DFT results

hydroxylated α-Al2O3(0001) with a bridging OH density of 15.3 nm⁻², band of the O-H stretch of weakly hydrogen-bonded OH bonded to two Al (2 modes per cell) at the reacting site after the step O-H* + SiCl4 → O-SiCl3* + HCl, cell covering 1.4 square nanometres by r2SCAN+rVV10 (remark: such values missed their lab check in r2SCAN+rVV10; the product may have lower forms) -> intensity-weighted band centre (harmonic) 3814 cm-1, harmonic vibrational frequency upon H-to-D isotopic substitution 2777 cm-1
clean Si(001)-(2×1) surface, band of the Si-H stretch of SiH bonded to three Si (one mode per cell) at the reacting site after the step SiH3CH3(g) → SiH2CH3* + H* (at the two atoms of one dimer (bare Si and bare Si)), cell covering 2.4 square nanometres by PBEsol (remark: not checked against measurements; the product may have lower forms; rough, from few k-points) -> IR intensity per cell summed over both in-plane directions 9.7 km/mol
gas-phase ion-pair process e⁻ + V(NH2)2 → V(NH2)⁺ + NH2⁻ + e⁻ by CCSD(T)//ωB97X-D3(BJ) (remark: not checked against measurements) -> minimum energy thermochemically required for the reaction at 0 K 9.74 eV
gaseous W(PF3)2⁺, cation of: bis(trifluorophosphine)tungsten by ωB97M-V//ωB97X-D3(BJ) (remark: a ground state's spin is unsure) -> lowest-energy spin multiplicity 4
loss of one Ir atom from Ir(NH2) to give NH2 in the gas phase by CCSD(T)//ωB97X-D3(BJ) (remark: not checked against measurements) -> bond dissociation energy at 0 K 3.11 eV
InGaZnO4 (amorphous, low density, 5.24 g/cm³), O atom (bonded to 1 In, 2 Ga and 1 Zn; 2.55 Å from the defect) at interstitial H (charge -1; as H on metal; nearest metals Zn at 1.6 Å, Zn at 1.7 Å, Ga at 2.7 Å, Zn at 3.1 Å and In at 3.1 Å) by HSE06 on r2SCAN geometries (remark: such values missed their lab check; a learned potential made the glass; usually not the lowest form at this charge) -> ¹⁷O quadrupolar coupling constant C_Q -3.25 MHz
Mg replacing Al at the 180° (10-10) DW in wurtzite-phase AlN, defect of charge -1 at the zigzag IDB*, one per 93 Å² of wall, crystal biaxially strained by +2% in the basal plane by LDA on r2SCAN+rVV10 geometries (remark: not checked against measurements; uncorrected for its images' field, which can attract the wall) -> binding energy of the defect to the domain wall, positive for attraction 0.118 eV, absolute energy difference between the two domains 0.000 eV
fluorinated silicate glass (SiOF) containing 7 at.% F (Si36F8O68 cell), one H2 molecule, bottleneck of one cell, ring atoms: 8 Si and 8 O, center to nearest atom of unperturbed glass: 1.83 Å, shortest contact: 2.09 Å for H–F by r2SCAN+rVV10 (remark: the glass is a bond-switching model) -> site-to-site jump distance across the barrier 5.9 angstrom, maximum net displacement of a glass atom in the jump over the barrier 0.5 angstrom, E_m of that single hop from its higher-energy site (coarser settings) 0.15 eV, saddle-point energy of that single hop relative to its lower-energy endpoint (lower-precision settings) 0.49 eV
SiMe3(NMe2) adsorbed on amorphous SiO2 with 4.1 OH per nm², coverage 0.69 × 10¹⁴ cm⁻², molecular state by ωB97M-V//r2SCAN+rVV10 (remark: the same calculation in r2SCAN+rVV10 missed its lab check; one small patch, and a learned potential made the glass; the surface is metastable, as it has a lower form) -> adsorption energy E_ads (negative = exothermic) -1.03 eV
monoclinic HfO2 in P21/c, Re on Hf's site, net spin 2 μB at charge -1 and 3 μB at charge -2 by r2SCAN (remark: one charge is never the lowest (negative U); the spin is unsure) -> configuration coordinate displacement ΔQ for the -1/-2 transition 13.23 amu^½ Å, maximum ionic displacement between the -1 and -2 charge states 0.90 angstrom
one Re atom on free-standing pristine monolayer 1H-MoTe2 by r2SCAN+rVV10 (remark: not checked against measurements; a trap on the path costs more to leave) -> trans-sheet penetration energy barrier measured from the as-landed position 0.02 eV
amorphous indium gallium zinc oxide with an atomic ratio of In:Ga:Zn = 4:1:1, Ga atom (bonded to 5 O; 3.41 Å from the defect) at an O vacancy holding one H (charge -1; as H on metal; the missing O was bonded to 2 In and 2 Ga; nearest metals Ga at 1.8 Å, Ga at 2.2 Å, In at 2.3 Å, In at 2.3 Å and Ga at 3.4 Å) by HSE06 on r2SCAN geometries (remark: such values missed their lab check; a learned potential made the glass; the structure isn't a minimum in HSE06; it may ionize in a larger cell; metals trap two of the electrons, and in HSE06 such forms are almost never as stable as charge +1) -> ⁷¹Ga quadrupole coupling C_Q (eQV_zz/h) 14.9 MHz
Ti(CH3NCH2)(N(CH3)2) adsorbed on Al-terminated γ-TiAl(110) by rev-vdW-DF2 -> net QTAIM charge on the adsorbate -1.08 e, change in work function due to adsorption of one adsorbate per 1.37 nm² -0.79 eV, highest harmonic wavenumber of the adsorbate 2985 cm-1
acid–base equilibrium [Cr(C2H3N3)(H2O)5]³⁺ ⇌ H⁺ + [Cr(C2H3N3)(OH)(H2O)4]²⁺ in aqueous medium, ligand, in any protonation state: 1,2,4-triazole by LC-ωPBE-D3(BJ)/SMD//B3LYP-D4 with no outer waters and a literature proton hydration energy (remark: the same calculation in ωB97M-V/SMD missed its lab check; the method's mean absolute error on like measurements is 4.1 log units) -> ionisation constant pKa at 25 °C -1.9
an O vacancy holding one H in amorphous In-Ga-Zn oxide (In:Ga:Zn = 1:4:1), Fermi level at the conduction band minimum, against ½O2 and ½H2 by r2SCAN (remark: a learned potential made the glass; not checked against measurements) -> σ of the defect formation energy E^f over all sampled sites for q = +1 0.32 eV
near-interfacial V_O in an amorphous SiO2/InGaZnO4 bilayer, both layers amorphous, 0.7 Å into the a-InGaZnO4 from interface 2 by TASK (remark: one site in one model; shallow levels aren't counted; a lower structure may be missing) -> stable charge q between the valence and conduction band edges of a-InGaZnO4 2 e
Ge(110) surface with each topmost Ge atom bonded to one H atom, etch step (*Ge)(*GeH)GeF2 + HF(g) → (*Ge)GeF3 + *GeH2 (HF breaking the Ge-Ge chain bond; once the site has reacted with 1 HF), computational cell spanning 1.36 nm² in the surface plane by HSE06-D3(BJ)//r2SCAN+rVV10 with a ωB97M-V cluster correction (remark: r2SCAN+rVV10 missed its lab check on barriers) -> barrier height ΔE‡ above the adsorbed pre-reaction complex 1.85 eV, transition-state energy relative to the separated reactants 1.57 eV, E_a (reverse) 1.52 eV
formation of [CdCl(H2O)5]⁺ from [Cd(H2O)7]²⁺ and Cl⁻ in aqueous solution with release of 2 H2O by ωB97M-V/SMD//B3LYP-D4 with 12 explicit outer waters (remark: this method missed its lab check; the method's mean absolute error on like measurements is 1.8 log units) -> log10 of the stability constant at 25 °C 3.5, standard molar Gibbs energy of reaction at 25 °C -20.0 kJ mol⁻¹
the gas-phase dissociative electron attachment e⁻ + ClOF → ClO + F⁻ by PBE0-D3(BJ)//ωB97X-D3(BJ) (remark: not checked against measurements) -> minimum energy thermochemically required for the reaction at 0 K -1.71 eV
bare TiN(100), reaction SiMe3(NMe2) → C5H14NSi* + H* (by C-H scission, on the surface's metal atoms; SiMe3(NMe2) = (dimethylamino)trimethylsilane), 1.16 nm² cell by rev-vdW-DF2//r2SCAN+rVV10 (remark: not checked against measurements) -> energy of the adsorbed products relative to the separated reactants -0.54 eV
bare (0001) face of cobalt, HfCl4 adsorbed, cell footprint 0.84 nm² by rev-vdW-DF2//r2SCAN+rVV10 (remark: this method missed its lab check on desorption) -> adsorption energy of the intact molecule, negative when bound -1.86 eV
gas-phase ion-pair formation e⁻ + HfCl3(OPh) → HfCl2(OPh)⁺ + Cl⁻ + e⁻ by B2GP-PLYP-D3(BJ)//ωB97X-D3(BJ) (remark: not checked against measurements) -> minimum energy thermochemically required for the reaction at 0 K 8.89 eV
gas-phase reaction NbCl5(AsH3) → NbCl5 + AsH3 by PBE0-D3(BJ) (remark: not checked against measurements) -> BDE_298 46.0 kJ mol⁻¹, reaction entropy change at 298 K, 1 bar 150 J/(mol K)
adsorbed CH3Cl on Si-terminated Mo5Si3(110) by detailed balance with unit sticking on rev-vdW-DF2 (remark: this method missed its lab check on binding energies) -> log10 k_des (s⁻¹) at 200 °C 11.6, log10 k_des (s⁻¹) at 300 °C 12.2, log10 k_des (s⁻¹) at 400 °C 12.6